First-principles data

SrV2O6 [C2/m] by GGA-PBEsol (remark: doubtful) => hole mass (harmonic mean over directions) 7.439 m_e
GaAl<sub>2</sub>B<sub>2</sub>N<sub>5</sub> [R3m, #160] by r2SCAN meta-GGA => mean electron effective mass 0.42 electron masses
KLaSn2O6 [C2/m] by HSE06 hybrid DFT (remark: doubtful) => hole mass (harmonic mean over directions) 4.447 m_e
CV2 [P-3m1], +2.4% uniaxial strain along [11-20] by r2SCAN meta-GGA (remark: without LO-TO splitting) => highest zone-center phonon frequency 730 cm⁻¹
lead aluminum tantalum oxide Pb<sub>2</sub>AlTaO<sub>6</sub> [Fm-3m, #225], under 6 GPa pressure by HSE06 hybrid DFT => lattice constant a 7.762 Å, density 10.20 g/cm³, mean distance to the nearest neighbour 2.081 Å, shortest distance from Pb to its first shell of neighbours 2.744 Å, longest distance from Pb to its first shell of neighbours 2.744 Å, change in volume -2.888 %
eta-Ti<sub>3</sub>N<sub>2</sub> [R-3m, #166], under 4.5 GPa pressure by PET-MAD-S 1.6 (machine-learned potential) => lowest optical phonon at the zone centre (negative if imaginary) 173.3 cm⁻¹
Ga3B4P7 [I-4m2], at 1.5 GPa by DFT-LDA => volume 14 Å³ per atom
gallium aluminum phosphide GaAl<sub>2</sub>P<sub>3</sub> [P3m1, #156], under 1.5 GPa pressure by GGA-PBEsol => theoretical smallest direct gap 2.106 eV
Co2NiIn2 [R3m] by PET-OMat-S (machine-learned potential) => volume 15 Å³ per atom
intermetallic Fe<sub>2</sub>Co [P-3m1, #164] by HSE06 hybrid DFT => net magnetic moment 2.5 μB per atom
B<sub>3</sub>AlN<sub>3</sub>As [Pm, #6] by DFT-LDA => formation energy -0.8 eV per atom
Ca2CdZnSe4 [Amm2] by PET-MAD-S 1.6 (machine-learned potential) => formation energy -1.4 eV per atom
intermetallic CoAl<sub>3</sub> [Cmcm, #63] by r2SCAN meta-GGA => density 4.324 g/cm³, mean distance to the nearest neighbour 2.519 Å, lattice constant a 7.364 Å, lattice constant b 7.859 Å, lattice constant c 3.712 Å, mean distance from the Co site to its 12 nearest neighbours 2.650 Å
RbIBr<sub>2</sub> [R-3m, #166] by GGA-PBEsol => elastic constant C13 5.35 GPa, elastic constant C33 17.22 GPa, elastic constant C44 5.61 GPa, Poisson's ratio (Hill average) 0.321, longitudinal speed of sound in a polycrystal 1.946 km/s, transverse speed of sound in a polycrystal 1.000 km/s
InAl2Sb3 [Imm2] by AM05 (remark: doubtful: it includes the strain energy of another functional's geometry) => formation energy -0.1 eV per atom
SbS2 [C2/m], -0.5% biaxial strain in the (001) plane by r2SCAN+rVV10+SOC => volume 23 Å³ per atom